DFT results

When an O atom (bonded to 1 In and 2 Ga; 2.77 Å from the defect) at an O vacancy holding two H (charge 0; as two H on metals; the missing O was bonded to 1 In, 1 Ga and 1 Zn; nearest metals Ga at 1.8 Å, Zn at 2.2 Å, In at 2.3 Å, Zn at 2.8 Å and Ga at 3.6 Å) in amorphous InGaZnO4 is calculated with HSE06 on r2SCAN geometries (remark: such values missed their lab check; a learned potential made the glass; includes a lasting rearrangement of the glass), the ¹⁷O quadrupolar coupling constant C_Q is 5.01 MHz.